We ran r²SCAN+rVV10 on the reaction O-AlEt2* + OH → O-AlEt(OH)* + Et (ligand's substitution by a radical; following O-H* + AlEt3 → O-AlEt2* + C2H6; the grafted Al is bonded to one O and one OH of the surface) on hydroxylated (0001) surface of α-Al2O3 with a bridging OH density of 15.3 nm⁻² (slab model with a 1.37 nm² lateral cell) and found that its d(Al-O) of the new bond, product is 1.76 angstrom.